Calculated properties

With PET-OMat-S (machine-learned potential), we obtain for Pd5Ge (space group R32) (fixed Pd5Sn cell) (remark: without LO-TO splitting) a highest optical phonon frequency at Γ of 178 cm⁻¹.

Calculations on AgScGeS4 (space group I-4) with GGA-PBEsol yield a lowest zone-centre optic mode frequency (negative when imaginary) of 43.86 cm⁻¹, a mean clamped-ion dielectric constant of 6.438 and a static refractive index n(0) averaged over directions of 2.537.